First-principles data

[PBEsol on r2SCAN geometries] Nb2N in P-31m, Ni on N's site, the lowest of the inequivalent sites, rich limits set by the pure elements or spontaneous vacancies, ignoring other compounds (remark: not checked against measurements): defect formation energy of dissolved Ni, Nb-rich chemical potentials, bulk Ni reference = 2.38 eV, defect formation energy of dissolved Ni, N-rich chemical potentials, bulk Ni reference = 5.60 eV
[r2SCAN meta-GGA] IrO2 in P42/mnm, F trapped at a vacancy of O, F next to 3 Ir and 1 O, including the vacancy's formation, F taken from F2 gas, removed O referred to the pure element (remark: not checked against measurements): E_sol (no ZPE) = 0.04 eV, solution energy E_sol including zero-point energy = 0.08 eV
[r2SCAN+rVV10 on r2SCAN geometries] added Na atom in a-ZrO2, charge +1, Fermi level at mid-gap, mean over cells' lowest sites (remark: not checked against measurements; a learned potential made the glass): solution energy with bulk sodium as the reference state = -2.46 eV, solution energy relative to a free Na atom = -3.60 eV
[r2SCAN+rVV10] glassy Sc2O3, one H2O molecule, at one cell's lowest site, centred 1.94 Å from the nearest atom of the undisturbed glass, closest contact H to O 1.26 Å (remark: not checked against measurements; a learned potential made the glass; bonds of the glass change; for the intact gas, which may also react with the glass): ΔE_sol (free gas → dissolved state, negative if exothermic) = 0.47 eV, solution-energy zero-point correction ΔE_ZPE = 0.08 eV
[DD-PBE0 on r2SCAN geometries] extra Zn atom in low-density amorphous SiO2, charge +2, Fermi level at mid-gap, mean over cells' lowest sites (remark: not checked against measurements; the glass is a bond-switching model): solution energy relative to a free Zn atom = 0.24 eV
[PBEsol on rescaled r2SCAN geometries] copper in Fm-3m, vacancy-trapped iodine, I next to 12 Cu, including the vacancy's formation, I taken from HI with release of H2 (remark: not checked against measurements): E_sol (no ZPE) = 2.58 eV, solution energy with zero-point vibrational energy (ZPVE) evaluated at the r2SCAN level = 2.59 eV
[PBEsol on r2SCAN geometries] added Y atom in a-SiO2, charge +2, Fermi level at mid-gap, mean over cells' lowest sites (remark: not checked against measurements; a learned potential made the glass; charge or spin leaves the guest in some cells): solution energy with bulk yttrium as the reference state = 0.01 eV, solution energy relative to a free Y atom = -4.60 eV
[DD-PBE0 on r2SCAN geometries] an extra Ca atom in hydrogenated amorphous silicon carbide (SiC:H) with 42% H, charge 0, mean over cells' lowest sites (remark: not checked against measurements; the glass is a bond-switching model; the glass settled further in some cells): solution energy relative to a free Ca atom = -1.59 eV
[rev-vdW-DF2 on r2SCAN+rVV10 geometries] hydrogenated amorphous silicon carbide (SiC:H) with 42% H (modelled as Si40C44H60), one N2 molecule, at one cell's lowest site, centred 2.08 Å from the nearest atom of the undisturbed glass, closest contact N to H 2.01 Å (remark: not checked against measurements; the glass is a bond-switching model): ΔE_sol (free gas → dissolved state, negative if exothermic) = 0.39 eV
[r2SCAN on r2SCAN+rVV10 geometries] glassy Nb2O5, one He atom, at one cell's lowest site, centred 2.95 Å from the nearest atom of the undisturbed glass, closest contact He to O 2.95 Å (remark: not checked against measurements; a learned potential made the glass): ΔE_sol (free gas → dissolved state, negative if exothermic) = 0.00 eV
[PBE0-D3(BJ) on r2SCAN+rVV10 geometries] amorphous Al2O3, one N2 molecule, at one cell's lowest site, centred 2.35 Å from the nearest atom of the undisturbed glass, closest contact N to Al 2.20 Å (remark: not checked against measurements; a learned potential made the glass; for the intact gas, which may also react with the glass): ΔE_sol (free gas → dissolved state, negative if exothermic) = 1.49 eV
[RPBE on r2SCAN geometries] added Zn atom in a-Ta50Si20N30, relaxed from the largest voids, mean over sites (remark: not checked against measurements; a learned potential made the glass): solution energy with bulk zinc as the reference state = 0.86 eV
[PBEsol on r2SCAN geometries] scandium trialuminide in Pm-3m, Rh substitutional on Al, rich limits set by the pure elements or spontaneous vacancies, ignoring other compounds (remark: not checked against measurements): defect formation energy of dissolved Rh, Al-rich chemical potentials, bulk Rh reference = -1.20 eV, defect formation energy of dissolved Rh, Sc-rich chemical potentials, bulk Rh reference = -1.83 eV
[r2SCAN+rVV10 on r2SCAN geometries] added Co atom in a-HfO2, charge +2, Fermi level at mid-gap, mean over cells' lowest sites (remark: not checked against measurements; a learned potential made the glass): solution energy with bulk cobalt as the reference state = 0.66 eV, solution energy relative to a free Co atom = -4.24 eV
[r2SCAN on r2SCAN+rVV10 geometries] hydrogenated amorphous silicon nitride (SiN:H) with 20% H (modelled as Si44N62H26), one CO molecule, at one cell's lowest site, centred 2.91 Å from the nearest atom of the undisturbed glass, closest contact C to H 2.39 Å (remark: not checked against measurements; the glass is a bond-switching model; for the intact gas, which may also react with the glass): ΔE_sol (free gas → dissolved state, negative if exothermic) = -0.17 eV
[RPBE on r2SCAN geometries] an extra Ru atom in amorphous NbN, relaxed from the largest voids, mean over sites (remark: not checked against measurements; a learned potential made the glass; the glass settled further at some sites): solution energy with bulk ruthenium as the reference state = 0.63 eV